Formula; Space group; Case; Theory; Remark; Result
ordered Sr0.5Ca0.5SiF6; R-3; -; r²SCAN; -; "calculated density 3.11 g/cm^3; energy above the convex hull of competing phases 19 meV/atom; crystal binding energy relative to isolated atoms 5.23 eV per atom"
Gd3O4; C2/m; -; r2SCAN+rVV10; -; calculated energy gap 1.12 eV
Rh2Sc2FeCu3O9; P-6m2; -; r2SCAN+U; -; "energy lowering from the most stable collinear to a spiral spin structure 17.4 meV per magnetic atom; spin-spiral twist rate q 750 ° per nm; spin-spiral period length 2π/q 5 angstrom; angle away from parallel or antiparallel alignment for the spiral's nearest rotating spins 60 degrees"
Zn5MnO11H6F (10-10) surface; P3m1; no spin; r²SCAN; -; E_surf 0.42 J/m^2
Al(N3)3; R-3; -; r²SCAN; -; formation energy from the elements 0.23 eV per atom
Sn3Ca3O4; R-3m; -; r²SCAN; -; "calculated density 4.99 g/cm^3; crystal binding energy relative to isolated atoms 4.83 eV per atom; density of states at the Fermi level 0.209 per eV per atom"
Y2MnBBi; P2/c; -; r2SCAN+rVV10; -; formation energy from the elements -0.62 eV per atom
Ta2S5; Pm; -; r2SCAN+rVV10; -; volume 19.7 A^3/atom
CoMnO4; I41md; -; r²SCAN; -; volume 8.8 A^3/atom
Cu6B12O25 (40-1) surface; C2; -; r²SCAN; may be polar; E_surf 1.06 J/m^2
MnInSi; P21; -; r²SCAN; -; volume 16.8 A^3/atom
Fe2CoNi; Fm-3m; -; r²SCAN; -; "calculated density 8.29 g/cm^3; energy above the convex hull of competing phases 90 meV/atom; crystal binding energy relative to isolated atoms 4.75 eV per atom; density of states at the Fermi level 1.29 per eV per atom"